Computed values

Y$_3$Ta$_2$N$_5$O$_2$ (I4/mmm, No. 139), under 5 GPa
functional: HSE06
computed minimum direct energy gap: 1.368 eV

Ti$_2$WFe$_3$ (P4/mmm, No. 123)
functional: LDA
net magnetic moment μ: 0.27 μB per atom

MnPt$_{10}$ (C2/m, No. 12)
functional: WC
near-Fermi-level density of states (DOS, window half-width ≈ 0.4 eV): 1.208 states/eV per atom
spin polarisation in the vicinity of the Fermi level: 13.48 %
largest on-site spin moment: 3.618 μ_B

CoNiAgCu (Pmm2, No. 25)
functional: HSE06
formation energy: 0.11 eV per atom

PtCu (P213)
functional: r²SCAN+rVV10
V/N: 13.6 Å3/atom

Cu$_3$Al (P6$_3$/mmc, No. 194), biaxially strained by -2.25% in the (10$\bar{1}$0) plane
functional: r²SCAN
V/N: 11.8 Å3/atom

Co$_4$V$_2$Si$_3$Ge (Amm2, No. 38)
functional: r²SCAN+rVV10
near-Fermi-level density of states (DOS, window half-width ≈ 0.2 eV): 0.775 states/eV per atom
spin polarisation in the vicinity of the Fermi level: 27.87 %
largest on-site spin moment: 2.044 μ_B

CaMgTi$_4$O$_{10}$ (Amm2, No. 38), -1% [001] uniaxial strain
functional: PET-OMat-S+D3(BJ) (machine-learned potential)
V/N: 13.9 Å3/atom